Within N12, the (100) Ba6Mg5Ag surface (Cmmm, #65) (9.0 Å thick film) (remark: doubtful: it includes the strain energy of another functional's geometry) is found to have a γ_surf of 0.5 J m-2.